At the rev-vdW-DF2 level, SiH₂I₂* on Si-terminated tetragonal WSi₂(112) with W* preadsorbed at 18.5 nm⁻² (in-plane cell area 1.24 nm²) (remark: an adsorbed state may be short-lived; it may split as it lands; the layer is metastable) shows a nearest surface W distance from adsorbate I of 2.73 Å, a largest I-Si bond length inside the adsorbate of 2.63 Å and a largest Si-H bond length inside the adsorbate of 1.51 Å.